formula & symmetry & system & method & remark & result \\
\hline
baddeleyite-type hafnium oxide & - & complex formed by Hf-site Sr and Hf-site Al & PBE0 & the host may rearrange around Al_Hf–Sr_Hf(-1) & trap level E_t − E_v (-1/-3) 2.39 eV \\
ZrCuSiAs-type ZnLaAsO & - & O vacancy & HSE06 & further charges may be stable & trap level E_t − E_v (+2/+1) 0.54 eV; trap depth E_c − E_t (+2/+1) 0.77 eV \\
HZO & Pc & complex formed by the H interstitial and an O vacancy, long-range-ordered alloy & HSE06 & - & trap level E_t − E_v (-1/-2) 5.18 eV; trap depth E_c − E_t (-1/-2) 0.41 eV; trap level E_t − E_v (-2/-3) 5.38 eV; trap depth E_c − E_t (-2/-3) 0.20 eV \\
B-Ta2O5 & C2/c & Pm on Ta's site & HSE06 & further charges may be stable; 4f levels left out & trap level E_t − E_v (0/-2) 1.22 eV; trap depth E_c − E_t (0/-2) 3.49 eV \\